Relaxed structures from a DFT study of randomly placed Zn atoms on Cu sites in Cu (Fm-3m); 12.0 per 100 lattice sites

They can include metastable forms, forms that only their symmetry keeps from distorting, and reference structures, such as a clean host or a free molecule. Many lattices were held, and may come from another functional. Learned potentials proposed many of the starting structures, and made any amorphous part.

A periodic cell (183 Cu and 25 Zn atoms), relaxed in PBEsol with the lattice free:
208
Lattice="3.5841 -8.9729 8.9744 3.5831 -7.1836 -10.7742 12.5633 5.3944 0.003" pbc="T T T"
Cu 5.367 -7.18 -8.987
Zn 7.2 -5.417 -8.971
Cu 10.757 -5.402 -8.97
Cu 8.967 -3.586 -8.977
Cu 12.554 -3.592 -8.964
Cu 16.129 -3.593 -8.978
Cu 14.342 -1.795 -8.969
Zn 5.373 -8.997 -7.239
Cu 8.967 -8.985 -7.184
Cu 3.563 -7.184 -7.194
Cu 7.186 -7.201 -7.176
Cu 10.761 -7.187 -7.174
Cu 5.378 -5.387 -7.177
Cu 8.973 -5.397 -7.166
Cu 12.565 -5.393 -7.17
Cu 16.125 -5.396 -7.179
Cu 7.182 -3.583 -7.165
Cu 14.348 -3.595 -7.177
Cu 12.572 -1.785 -7.176
Cu 14.352 0.009 -7.194
Zn 10.764 -3.613 -7.144
Zn 5.38 -10.805 -5.369
Cu 8.976 -10.77 -5.393
Cu 7.191 -8.992 -5.379
Cu 10.76 -8.974 -5.397
Zn 5.373 -7.202 -5.393
Cu 8.974 -7.191 -5.393
Cu 12.548 -7.185 -5.39
Cu 16.127 -7.186 -5.385
Cu 3.566 -5.396 -5.395
Cu 7.185 -5.384 -5.396
Cu 10.767 -5.407 -5.37
Cu 14.344 -5.395 -5.383
Cu 5.367 -3.586 -5.401
Cu 8.968 -3.589 -5.371
Cu 12.58 -3.594 -5.38
Cu 16.117 -3.595 -5.385
Cu 7.162 -1.799 -5.382
Cu 10.783 -1.793 -5.381
Cu 14.349 -1.788 -5.389
Cu 12.565 0.003 -5.394
Cu 8.978 -12.555 -3.59
Cu 7.19 -10.779 -3.59
Cu 10.758 -10.758 -3.6
Cu 14.334 -10.744 -3.595
Cu 5.364 -8.984 -3.582
Cu 8.986 -8.973 -3.6
Cu 12.544 -8.969 -3.599
Cu 16.135 -8.952 -3.59
Cu 3.559 -7.195 -3.584
Cu 7.193 -7.183 -3.598
Cu 10.763 -7.189 -3.594
Cu 14.338 -7.186 -3.603
Cu 17.941 -7.175 -3.584
Zn 5.372 -5.383 -3.588
Cu 8.975 -5.404 -3.609
Cu 12.551 -5.395 -3.602
Cu 16.133 -5.39 -3.59
Cu 3.57 -3.586 -3.597
Cu 7.17 -3.587 -3.601
Cu 10.787 -3.594 -3.607
Cu 14.341 -3.588 -3.592
Cu 5.35 -1.79 -3.613
Cu 8.99 -1.797 -3.598
Cu 12.565 -1.793 -3.598
Cu 7.16 0.001 -3.614
Cu 10.807 0.008 -3.602
Cu 14.345 -0.003 -3.583
Cu 12.567 1.804 -3.587
Cu 8.963 -14.352 -1.8
Cu 10.768 -12.555 -1.804
Zn 14.334 -12.589 -1.827
Cu 7.179 -12.543 -1.802
Cu 5.366 -10.779 -1.796
Cu 8.99 -10.754 -1.802
Cu 16.129 -10.752 -1.806
Cu 12.535 -10.746 -1.8
Zn 7.177 -8.971 -1.798
Cu 10.759 -8.963 -1.793
Zn 17.951 -8.96 -1.791
Cu 14.337 -8.943 -1.807
Cu 5.374 -7.177 -1.792
Cu 8.987 -7.169 -1.79
Cu 12.544 -7.189 -1.795
Cu 16.136 -7.169 -1.79
Cu 3.545 -5.391 -1.794
Cu 7.182 -5.399 -1.786
Cu 10.79 -5.403 -1.797
Zn 14.333 -5.381 -1.788
Cu 1.785 -3.592 -1.792
Zn 5.338 -3.589 -1.752
Zn 9.009 -3.638 -1.816
Cu 12.544 -3.584 -1.794
Cu 16.142 -3.587 -1.799
Cu 3.56 -1.794 -1.789
Zn 7.143 -1.761 -1.821
Cu 10.785 -1.785 -1.798
Cu 14.323 -1.803 -1.795
Cu 5.345 -0.001 -1.784
Cu 12.57 0.009 -1.793
Zn 9.013 0.06 -1.822
Cu 10.798 1.815 -1.806
Cu 12.586 3.6 -1.792
Cu 7.169 -14.364 0.007
Zn 8.952 -12.532 -0.002
Cu 7.164 -10.755 0.006
Cu 10.772 -10.753 0.005
Zn 14.347 -10.707 0
Cu 5.371 -8.976 0.003
Cu 8.978 -8.966 0.005
Cu 12.539 -8.949 0.008
Cu 16.152 -8.95 0.002
Zn 3.571 -7.182 0.001
Cu 7.177 -7.171 0.009
Cu 10.758 -7.171 0.012
Cu 14.346 -7.178 0.008
Cu 17.944 -7.152 0.008
Cu 5.383 -5.389 0.013
Cu 8.979 -5.391 0.019
Cu 12.545 -5.386 0.016
Cu 16.147 -5.37 0.007
Cu 3.563 -3.596 0.02
Cu 7.19 -3.585 0.009
Cu 10.784 -3.595 0.017
Cu 14.332 -3.585 0.015
Cu 1.789 -1.804 0.011
Cu 5.375 -1.787 0.023
Cu 12.555 -1.788 0.009
Cu 0.022 0.002 0.005
Cu 3.579 -0.019 0.004
Cu 7.173 0.002 0.01
Cu 10.794 0.016 0.012
Cu 14.334 0.004 0.005
Cu 5.375 1.78 -0.011
Cu 8.979 1.787 0.02
Cu 12.57 1.797 0.008
Zn 10.772 3.596 -0.001
Zn 9.008 -1.782 0.073
Cu 7.167 -12.562 1.792
Cu 5.375 -10.755 1.783
Cu 8.968 -10.756 1.797
Cu 12.544 -10.765 1.799
Cu 7.172 -8.97 1.78
Cu 10.751 -8.967 1.793
Cu 14.359 -8.953 1.808
Cu 5.384 -7.179 1.794
Cu 8.962 -7.175 1.794
Cu 12.559 -7.164 1.788
Cu 16.139 -7.166 1.777
Cu 3.586 -5.376 1.798
Cu 7.171 -5.378 1.791
Cu 10.763 -5.379 1.806
Cu 14.354 -5.374 1.789
Cu 1.784 -3.612 1.787
Cu 5.386 -3.592 1.791
Cu 8.975 -3.598 1.813
Cu 12.56 -3.58 1.802
Cu 16.142 -3.58 1.799
Cu 3.598 -1.801 1.788
Cu 7.171 -1.795 1.812
Cu 10.79 -1.781 1.821
Cu 14.342 -1.778 1.805
Cu 5.4 -0.012 1.805
Cu 8.973 0.019 1.824
Cu 12.56 0.012 1.807
Cu 10.766 1.789 1.811
Cu 7.167 -10.759 3.57
Cu 5.385 -8.97 3.569
Cu 8.951 -8.974 3.567
Zn 12.56 -8.962 3.583
Cu 3.596 -7.164 3.572
Cu 7.161 -7.178 3.568
Cu 10.752 -7.166 3.57
Cu 14.372 -7.155 3.583
Zn 17.928 -7.165 3.582
Cu 5.39 -5.382 3.578
Cu 8.947 -5.375 3.578
Cu 12.573 -5.371 3.571
Cu 16.144 -5.366 3.573
Cu 3.607 -3.599 3.583
Cu 7.17 -3.584 3.584
Cu 10.762 -3.574 3.581
Cu 14.359 -3.566 3.572
Cu 8.965 -1.791 3.587
Cu 12.565 -1.77 3.591
Cu 10.761 0 3.599
Cu 14.361 0.008 3.586
Cu 5.378 -10.771 5.383
Cu 7.141 -8.993 5.377
Cu 5.403 -7.169 5.376
Zn 8.915 -7.21 5.38
Cu 12.573 -7.154 5.361
Cu 3.623 -5.386 5.381
Cu 7.161 -5.368 5.377
Zn 10.753 -5.374 5.372
Cu 14.37 -5.382 5.374
Cu 8.953 -3.573 5.378
Zn 16.161 -3.567 5.382
Zn 12.592 -3.541 5.386
Cu 10.744 -1.781 5.376
Cu 14.376 -1.743 5.383
Cu 5.384 -8.967 7.193
Cu 3.609 -7.158 7.18
Cu 7.151 -7.175 7.193
Cu 10.753 -7.191 7.163
Cu 8.941 -5.37 7.174
Cu 12.568 -5.379 7.17
Cu 14.368 -3.568 7.181

A periodic cell (183 Cu and 25 Zn atoms), relaxed in PBEsol with the lattice free:
208
Lattice="3.5927 -7.1773 -10.7718 -10.7605 3.5955 -7.1799 7.1729 10.7696 -3.5972" pbc="T T T"
Cu -1.798 3.602 -19.753
Cu 0.007 5.385 -19.751
Cu -5.363 -1.772 -17.953
Cu -3.572 0.003 -17.954
Cu -1.819 1.806 -17.978
Cu -3.586 3.601 -17.958
Cu -0.006 3.605 -17.969
Cu -1.796 5.381 -17.954
Cu 1.788 5.385 -17.961
Cu 5.372 5.395 -17.952
Cu 0.011 7.182 -17.951
Cu -3.593 -1.782 -16.151
Cu -5.361 0.004 -16.158
Cu -1.811 -0.008 -16.157
Cu -3.578 1.798 -16.157
Zn -0.059 1.803 -16.207
Cu 3.608 1.807 -16.166
Cu -1.822 3.615 -16.165
Cu 1.783 3.582 -16.165
Cu 5.391 3.6 -16.156
Cu -3.585 5.402 -16.157
Cu -0.006 5.397 -16.174
Zn 3.581 5.388 -16.158
Cu -1.792 7.182 -16.172
Cu 1.786 7.194 -16.166
Cu 0.003 8.976 -16.171
Cu -5.374 -3.586 -16.139
Cu -7.156 -1.781 -16.149
Cu -3.59 -3.578 -14.365
Cu -0.001 -3.587 -14.356
Cu -5.38 -1.788 -14.361
Cu -1.808 -1.793 -14.367
Cu 1.8 -1.804 -14.373
Cu -7.155 0.009 -14.369
Cu -3.589 -0.002 -14.359
Cu -0.008 0.01 -14.368
Cu 3.628 -0.004 -14.361
Cu -5.358 1.789 -14.367
Cu -1.82 1.798 -14.359
Cu 5.396 1.795 -14.373
Cu -3.588 3.602 -14.362
Cu 3.611 3.597 -14.359
Cu 7.169 3.599 -14.373
Cu -5.355 5.405 -14.361
Cu -1.82 5.418 -14.361
Cu 1.789 5.395 -14.372
Cu 5.396 5.401 -14.36
Cu -3.584 7.202 -14.365
Cu -0.007 7.177 -14.378
Cu 3.592 7.202 -14.375
Cu -1.769 8.958 -14.373
Cu 1.784 8.983 -14.383
Zn 1.844 1.8 -14.323
Zn -0.04 3.649 -14.334
Cu -0.001 -5.374 -12.561
Cu -1.794 -3.581 -12.567
Cu 1.801 -3.604 -12.565
Cu -3.593 -1.794 -12.575
Zn 0.003 -1.792 -12.569
Zn 3.609 -1.804 -12.564
Cu -8.928 0.01 -12.574
Cu -5.382 -0.002 -12.575
Cu -1.813 0.006 -12.575
Cu 1.811 -0.007 -12.568
Cu 5.4 -0.002 -12.557
Cu -7.159 1.794 -12.568
Cu -3.602 1.794 -12.57
Cu -0.021 1.795 -12.576
Cu 3.646 1.797 -12.562
Cu 7.167 1.79 -12.572
Cu -5.362 3.596 -12.567
Cu -1.828 3.6 -12.559
Cu 1.808 3.62 -12.566
Cu 5.399 3.587 -12.584
Cu -3.596 5.409 -12.571
Cu 3.599 5.391 -12.591
Cu 7.174 5.4 -12.574
Cu -5.374 7.196 -12.568
Cu -1.802 7.191 -12.566
Zn 1.79 7.19 -12.575
Cu 5.379 7.207 -12.589
Cu -3.574 8.971 -12.558
Cu -0.018 8.984 -12.577
Cu -1.781 10.771 -12.566
Zn 8.947 3.596 -12.545
Cu -0.023 5.41 -12.543
Cu 1.793 -5.367 -10.769
Cu 0.003 -3.584 -10.764
Cu 3.603 -3.598 -10.767
Cu -1.806 -1.787 -10.776
Cu 1.808 -1.798 -10.756
Cu 5.411 -1.804 -10.759
Cu -7.169 -0.006 -10.778
Cu -3.596 -0.013 -10.79
Cu -0.009 -0.006 -10.788
Cu 3.619 -0.007 -10.76
Cu -8.942 1.809 -10.774
Cu -5.386 1.786 -10.789
Cu -1.812 1.791 -10.797
Zn 1.824 1.793 -10.804
Cu 5.398 1.798 -10.765
Cu -7.142 3.59 -10.783
Cu -3.599 3.601 -10.788
Cu -0.015 3.593 -10.799
Cu 3.6 3.591 -10.781
Cu 7.168 3.581 -10.765
Cu -5.372 5.399 -10.777
Cu -1.825 5.401 -10.783
Cu 1.81 5.383 -10.775
Zn 5.361 5.372 -10.778
Cu 8.985 5.391 -10.77
Cu -3.591 7.195 -10.767
Cu -0.021 7.21 -10.775
Cu 3.6 7.205 -10.787
Zn 7.201 7.215 -10.78
Cu -1.799 8.985 -10.766
Cu 1.782 9.004 -10.785
Cu -3.577 10.771 -10.757
Cu -0.003 10.767 -10.773
Cu -1.784 12.543 -10.77
Cu -5.378 8.967 -10.748
Cu 1.814 -3.587 -8.985
Cu -3.59 -1.778 -8.982
Cu 0.007 -1.781 -8.99
Cu 3.616 -1.809 -8.986
Cu -5.398 -0.008 -8.987
Cu -1.799 -0.016 -8.985
Cu 1.808 -0.01 -8.988
Cu 5.408 0.001 -8.983
Cu -7.17 1.783 -8.99
Zn -3.606 1.786 -8.986
Zn -0.019 1.772 -8.985
Cu 3.61 1.804 -8.977
Cu -8.943 3.585 -8.991
Cu -5.382 3.597 -8.99
Cu -1.818 3.591 -8.996
Cu 1.807 3.587 -8.978
Cu 5.382 3.582 -8.966
Cu -7.155 5.397 -8.98
Cu -3.601 5.391 -8.988
Zn -0.025 5.392 -9.013
Cu 3.594 5.382 -8.97
Cu 7.187 5.37 -8.99
Cu -5.383 7.181 -8.975
Cu -1.816 7.195 -8.975
Zn 1.826 7.218 -8.985
Cu 5.376 7.192 -8.976
Cu -3.596 8.985 -8.973
Cu -0.012 8.985 -8.978
Cu 3.591 9.004 -8.989
Cu -1.794 10.77 -8.97
Cu 1.777 10.766 -8.976
Cu -0.009 12.553 -8.964
Cu -1.794 -1.776 -7.182
Cu 1.82 -1.789 -7.192
Cu -3.596 -0.014 -7.185
Cu 0.01 -0.01 -7.18
Zn 3.614 0.003 -7.187
Cu -5.398 1.783 -7.18
Cu -1.805 1.792 -7.181
Cu 1.805 1.791 -7.176
Zn -10.732 3.597 -7.203
Zn -7.17 3.59 -7.178
Cu -3.602 3.606 -7.181
Cu 3.592 3.587 -7.181
Cu -5.378 5.391 -7.178
Cu -1.815 5.375 -7.196
Cu 1.808 5.385 -7.18
Cu 5.38 5.378 -7.19
Cu -3.607 7.174 -7.2
Cu 0.012 7.188 -7.19
Cu 3.59 7.183 -7.171
Zn 7.229 7.151 -7.21
Cu -1.794 8.979 -7.192
Cu 1.8 8.991 -7.173
Zn 5.357 9.027 -7.199
Cu -0.001 10.759 -7.185
Cu 3.564 10.788 -7.173
Zn -0.005 3.592 -7.131
Cu 0.022 -1.774 -5.381
Cu -1.781 0.018 -5.4
Cu 1.806 -0.007 -5.386
Zn -3.597 1.793 -5.383
Cu 0.001 1.776 -5.378
Cu 3.617 1.803 -5.387
Cu -5.393 3.596 -5.374
Cu -1.806 3.598 -5.374
Cu 1.82 3.582 -5.383
Cu -3.613 5.382 -5.38
Cu 0.033 5.387 -5.377
Cu 3.588 5.371 -5.387
Zn -1.773 7.135 -5.412
Cu 1.804 7.182 -5.39
Cu 3.58 8.982 -5.375
Cu 7.184 8.961 -5.395
Cu 5.369 10.79 -5.381
Zn 5.363 7.151 -5.336
Cu 0.005 0.004 -3.576
Cu -1.789 1.798 -3.58
Zn 1.812 1.796 -3.592
Cu -0.002 3.59 -3.605
Cu 3.611 3.6 -3.59
Cu 1.815 5.37 -3.6
Cu 3.564 7.171 -3.576
Cu 5.37 8.976 -3.587
Cu 0.007 1.809 -1.795
Cu 1.814 3.587 -1.789
Cu 3.582 5.382 -1.798

A periodic cell (183 Cu and 25 Zn atoms), relaxed in PBEsol with the lattice free:
208
Lattice="0.0068 7.1752 10.7611 -0.0025 -10.7672 7.1769 14.3283 0.0065 0.0046" pbc="T T T"
Cu 3.601 -0.004 0.008
Cu -0.001 -1.762 1.771
Cu 3.599 -1.787 1.787
Zn 7.137 -1.761 1.8
Zn 10.76 -1.754 1.792
Cu 1.798 -0.004 1.793
Cu 5.369 0.018 1.799
Cu 8.956 0.028 1.798
Cu 12.54 0.023 1.803
Zn 0.026 -3.555 3.518
Cu 5.379 -5.369 3.596
Cu 8.946 -5.396 3.611
Cu 3.587 -3.58 3.581
Cu 7.155 -3.587 3.604
Cu 10.739 -3.582 3.592
Cu 1.819 -1.776 3.569
Cu 5.362 -1.785 3.595
Cu 8.953 -1.775 3.599
Cu 12.533 -1.773 3.594
Cu 0.004 0.005 3.584
Cu 3.594 0.002 3.589
Cu 7.166 0.025 3.596
Cu 10.741 0.028 3.606
Cu 1.798 1.777 3.603
Cu 5.385 1.783 3.601
Cu 8.955 1.802 3.598
Cu 12.532 1.798 3.596
Cu 1.795 -7.193 5.386
Cu 5.396 -7.179 5.4
Cu 8.949 -7.189 5.386
Cu 12.51 -7.189 5.38
Zn 0.03 -5.38 5.391
Cu 3.586 -5.377 5.387
Cu 7.161 -5.392 5.376
Cu 10.729 -5.391 5.39
Cu 1.816 -3.572 5.385
Cu 5.36 -3.58 5.369
Cu 8.963 -3.581 5.365
Cu 12.529 -3.583 5.384
Zn 0.003 -1.769 5.404
Cu 3.589 -1.784 5.38
Cu 7.163 -1.769 5.357
Cu 10.747 -1.786 5.369
Cu 1.807 -0.004 5.374
Cu 5.379 0.004 5.382
Cu 8.95 0.017 5.379
Cu 12.533 0.023 5.382
Cu 3.606 1.792 5.37
Cu 7.169 1.795 5.393
Cu 10.74 1.819 5.386
Cu 14.319 1.799 5.377
Cu 1.786 3.586 5.38
Cu 5.401 3.59 5.38
Cu 8.953 3.591 5.393
Cu 12.537 3.594 5.386
Zn 7.165 -3.564 7.139
Cu 7.162 -10.751 7.172
Cu 14.318 -10.753 7.182
Cu 1.8 -8.992 7.175
Cu 5.376 -8.984 7.168
Cu 8.952 -8.971 7.175
Cu 12.517 -8.99 7.179
Cu 3.586 -7.188 7.157
Cu 7.174 -7.188 7.175
Cu 10.743 -7.193 7.176
Zn 14.295 -7.215 7.191
Cu 1.815 -5.379 7.183
Cu 5.371 -5.384 7.164
Cu 8.955 -5.395 7.154
Cu 12.526 -5.378 7.166
Cu 0.007 -3.592 7.191
Cu 3.598 -3.586 7.172
Cu 10.734 -3.578 7.16
Cu 1.806 -1.785 7.178
Cu 5.377 -1.78 7.158
Cu 8.951 -1.785 7.16
Cu 12.53 -1.802 7.183
Cu 3.601 0.006 7.171
Cu 7.169 0.003 7.169
Zn 10.745 0.013 7.175
Cu 14.314 0.01 7.196
Zn 1.796 1.769 7.158
Cu 5.391 1.787 7.175
Cu 8.944 1.814 7.178
Cu 12.536 1.823 7.172
Zn 3.621 3.616 7.174
Cu 7.163 3.59 7.182
Cu 10.742 3.595 7.186
Cu 14.329 3.604 7.176
Cu -0.002 -8.993 8.987
Cu 3.579 -8.999 8.977
Cu 7.168 -8.977 8.971
Cu 10.746 -8.972 8.976
Zn 1.822 -7.201 8.983
Zn 5.348 -7.207 8.976
Cu 8.962 -7.203 8.976
Cu 12.526 -7.189 8.987
Cu 3.599 -5.364 8.974
Zn 7.193 -5.392 8.998
Zn 10.741 -5.382 8.974
Cu 14.316 -5.38 8.977
Cu 1.789 -3.59 8.959
Cu 5.388 -3.589 8.974
Cu 8.957 -3.577 8.965
Cu 12.536 -3.589 8.96
Cu 0.01 -1.796 8.961
Zn 3.599 -1.794 8.978
Cu 7.153 -1.779 8.966
Cu 10.736 -1.802 8.964
Cu 1.797 -0.001 8.986
Cu 5.391 0.011 8.967
Cu 8.943 0.009 8.961
Cu 12.526 0.005 8.97
Cu 3.604 1.793 8.978
Cu 7.165 1.794 8.963
Cu 10.741 1.809 8.975
Zn 14.301 1.816 9.013
Cu 1.802 3.607 8.974
Cu 5.397 3.588 8.975
Cu 8.949 3.589 8.975
Cu 12.524 3.606 8.98
Cu 3.607 5.391 8.973
Cu 7.17 5.384 8.973
Cu 10.74 5.381 8.979
Cu 14.327 5.38 8.974
Cu 8.94 1.785 10.744
Cu 3.594 -7.185 10.798
Cu 7.174 -7.195 10.784
Cu 10.741 -7.185 10.779
Cu 14.316 -7.183 10.776
Zn 1.798 -5.352 10.797
Cu 5.375 -5.382 10.784
Cu 8.955 -5.391 10.794
Cu 12.544 -5.386 10.776
Cu 3.605 -3.583 10.779
Cu 7.16 -3.589 10.778
Cu 10.743 -3.603 10.788
Cu 14.323 -3.586 10.767
Cu 1.788 -1.819 10.767
Cu 5.398 -1.791 10.777
Zn 8.944 -1.79 10.769
Zn 12.53 -1.8 10.763
Cu 3.604 0.001 10.768
Cu 7.154 0.016 10.766
Cu 10.737 0.016 10.754
Cu 14.324 -0.008 10.76
Cu 1.818 1.813 10.755
Cu 5.382 1.798 10.762
Cu 12.519 1.802 10.78
Cu 3.606 3.599 10.751
Cu 7.16 3.583 10.758
Cu 10.742 3.588 10.756
Cu 14.331 3.617 10.782
Cu 1.806 5.383 10.77
Cu 5.381 5.388 10.752
Cu 8.951 5.389 10.754
Cu 12.544 5.401 10.751
Zn 1.779 -0.005 12.527
Cu 3.609 1.802 12.548
Cu 10.731 1.77 12.542
Cu 14.331 1.797 12.532
Cu 1.826 3.594 12.532
Cu 12.528 3.6 12.538
Cu 3.604 -5.367 12.569
Cu 7.167 -5.386 12.567
Cu 10.745 -5.4 12.566
Cu 14.316 -5.379 12.571
Cu 1.792 -3.576 12.582
Cu 5.397 -3.586 12.565
Cu 8.944 -3.598 12.566
Cu 12.533 -3.601 12.566
Cu 3.602 -1.809 12.557
Cu 7.161 -1.788 12.577
Cu 10.736 -1.782 12.572
Cu 14.324 -1.812 12.575
Cu 5.386 -0.004 12.554
Cu 8.942 0.009 12.563
Cu 12.536 -0.012 12.551
Cu 7.148 1.781 12.565
Zn 8.951 3.537 12.562
Cu 5.376 3.588 12.557
Cu 1.788 -5.382 14.34
Cu 3.607 -3.59 14.345
Cu 14.309 -3.594 14.35
Cu 10.722 -0.02 14.348
Cu 1.816 1.8 14.34
Zn 12.493 1.774 14.326
Cu 5.403 -5.368 14.357
Cu 8.943 -5.399 14.362
Cu 12.536 -5.396 14.364
Cu 7.178 -3.592 14.356
Zn 10.739 -3.592 14.355
Cu 1.8 -1.801 14.355
Cu 5.395 -1.809 14.361
Cu 8.935 -1.79 14.357
Cu 12.54 -1.787 14.355
Zn 3.626 -0.008 14.375
Cu 7.161 0.001 14.355
Cu 14.331 -0.004 14.35
Zn 1.795 -3.602 16.14
Cu 5.391 -3.594 16.144
Cu 12.542 -3.588 16.149
Cu 7.169 -1.797 16.144
Cu 10.74 -1.794 16.145
Cu 14.321 -1.798 16.133
Cu 8.944 -3.587 16.151
Cu 3.607 -1.812 16.153
Cu 10.739 -3.577 17.925
